Calculated properties

ZrZn3 (space group P63/mmc) by DFT (r2SCAN) → plasma frequency ωp 4.16 eV, Fermi-surface rms average of vF 4.96 ×10⁵ m/s, ρ·λ 15.8 ×10⁻¹⁶ Ω m², ωp,min 4.02 eV, largest principal value of ωp 4.23 eV, ρλ product along the best axis 15.5 ×10⁻¹⁶ Ω m²
La3C3Cl2 (space group P21/c) by DFT (r2SCAN) → plasma frequency ωp 2.18 eV, Fermi-surface rms average of vF 3.49 ×10⁵ m/s, ρ·λ 42.4 ×10⁻¹⁶ Ω m², ωp,min 0.41 eV, largest principal value of ωp 3.39 eV, ρλ product along the best axis 18.8 ×10⁻¹⁶ Ω m²
Ta4Nb2W3 (space group P-3m1) by DFT (r2SCAN) → plasma frequency ωp 6.80 eV, Fermi-surface rms average of vF 5.71 ×10⁵ m/s, ρ·λ 6.71 ×10⁻¹⁶ Ω m², ωp,min 6.21 eV, largest principal value of ωp 7.07 eV, ρλ product along the best axis 6.30 ×10⁻¹⁶ Ω m²
Ba3Ag2Ge3 (space group Cmcm) by DFT (r2SCAN) → plasma frequency ωp 1.96 eV, Fermi-surface rms average of vF 2.72 ×10⁵ m/s, ρ·λ 39.5 ×10⁻¹⁶ Ω m², ωp,min 1.41 eV, largest principal value of ωp 2.73 eV, ρλ product along the best axis 23.2 ×10⁻¹⁶ Ω m²